First-principles data

CdSb2SnS6, sheet; GGA-PBE; conduction band minimum below the vacuum level: 4.79 eV